Computed values

Calculations on 15R-SiC (R3m) (+0.75% biaxial strain in the (0001) plane) with Tersoff (force field) yield an energy relative to the unstrained structure of 2.109 meV/atom and an average in-plane stress (σxx + σyy)/2 (tensile > 0) of 4.307 GPa.